Simulation summary

formula, system, method, remark, result
the fcc Cu(111) / CsCl-type NiAl(110) junction, "listed from the bottom up, matched at 20:9 surface cells, strained by up to 2%, each crystal's close-packed rows turned from the last one's by 14°", r2SCAN, an idealized interface, "interplanar distance across the Cu/NiAl interface (Cu lower, NiAl upper) 2.18 Å; d_min(Cu–Al) across the lower Cu/upper NiAl interface 2.37 Å; d_min(Cu–Ni) across the lower Cu/upper NiAl interface 2.36 Å"
bcc W(110) / 1 atomic plane of bcc Ta(110) / bcc W(110) junction, "bottom-up, ≤ 2.7% lattice strain, aligned close-packed directions", r2SCAN, an idealized interface, interlayer spacing at the bottom W/Ta interface 2.29 Å; shortest W–Ta distance across the interface between the lower W and the Ta layer 2.80 Å
the CsCl-type RuAl(110) / Si-terminated fluorite CoSi2(111) junction, "listed from the bottom up, strained by up to 2.1%, each crystal's close-packed rows turned from the last one's by 9°", r2SCAN, an idealized interface, interlayer spacing (between the lower RuAl and the upper CoSi2) 2.01 Å; smallest nearest-neighbour Al–Si separation between the lower RuAl and upper CoSi2 crystals 2.43 Å; smallest nearest-neighbour Al–Co separation between the lower RuAl and upper CoSi2 crystals 2.70 Å; smallest nearest-neighbour Ru–Si separation between the lower RuAl and upper CoSi2 crystals 2.24 Å; smallest nearest-neighbour Ru–Co separation between the lower RuAl and upper CoSi2 crystals 2.69 Å
hcp Ru(0001) / 4 atomic planes of fcc Rh(111) / hcp Ru(0001) junction, "bottom-up, ≤ 0.4% lattice strain, aligned close-packed directions", r2SCAN, an idealized interface, interlayer distance between Rh and the upper Ru 2.16 Å; minimum interatomic distance d(Rh–Ru) from the Rh to the upper Ru 2.66 Å
the fcc Ir(111) / 2 atomic planes of rock-salt TiN(001) / fcc Ir(111) junction, "listed from the bottom up, matched at 16:11:16 surface cells, strained by up to 2.4%, each crystal's close-packed rows turned from the last one's by 4° then 4°, the two leads twinned", r2SCAN, an idealized interface, "spacing between the last plane of the lower Ir and the terminal TiN plane 2.38 Å; shortest interfacial Ir-N distance, bottom Ir to TiN 2.20 Å; shortest interfacial Ir-Ti distance, bottom Ir to TiN 2.51 Å"
hcp Ru(0001) / 15 atomic planes of N-terminated rock-salt TiN(111) / hcp Ru(0001) junction, "stack listed bottom to top, 9:7:9 surface unit cells, maximum strain 1.6%, twist between close-packed rows of successive crystals 19° then 19°", r2SCAN, an idealized interface, "interlayer spacing between the TiN and the upper Ru 1.77 Å; shortest interfacial N-Ru distance, TiN to top Ru 2.00 Å; shortest interfacial Ti-Ru distance, TiN to top Ru 2.83 Å"
Rh2Si-terminated MnP-type RhSi(101) / 7 atomic planes of Ta-terminated rock-salt TaN(111) / Rh2Si-terminated MnP-type RhSi(101) junction, "bottom layer first, near-coincidence cell with 4, 12 and 4 surface unit cells, strain no more than 3.1%, twist angles between neighbouring crystals' close-packed directions θ1 = 11°, θ2 = 11°, parallel lead orientations (no twin)", r2SCAN, an idealized interface; a layer is distorted or partly rebuilt, interlayer separation d (TaN/upper RhSi) 1.96 Å; minimum N–Si separation across the TaN/upper RhSi interface 3.54 Å; minimum N–Rh separation across the TaN/upper RhSi interface 3.32 Å; minimum Ta–Si separation across the TaN/upper RhSi interface 2.65 Å; minimum Ta–Rh separation across the TaN/upper RhSi interface 2.59 Å
C54 TiSi2(001) / 4 atomic planes of bcc Mo(110) / C54 TiSi2(001) junction, "bottom to top, 4:11:4 surface-cell matching, strain up to 2.6%, close-packed rows rotated by 13° then 13° from one crystal to the next, a < b < c", r2SCAN, an idealized interface, interlayer spacing (between the lower TiSi2 and the Mo) 2.23 Å; closest Si–Mo contact between the molybdenum layer and the TiSi2 below it 2.44 Å; closest Ti–Mo contact between the molybdenum layer and the TiSi2 below it 2.54 Å